Simulation summary

* Mo8Ta3 (C2/m): DFT (r2SCAN) width of hyperbolic range 0.00 eV, mean interband ε2 from 800 to 2500 nm 38
* AlLa2Rh4Si3 (P-4m2): DFT (r2SCAN) width of hyperbolic range 0.00 eV, mean interband ε2 from 800 to 2500 nm 40
* LiNSnSr (I4mm): DFT (r2SCAN) width of hyperbolic range 1.31 eV, mean interband ε2 from 800 to 2500 nm 8.5
* In3La3Pd2 (C2/m): DFT (r2SCAN) width of hyperbolic range 0.00 eV, mean interband ε2 from 800 to 2500 nm 39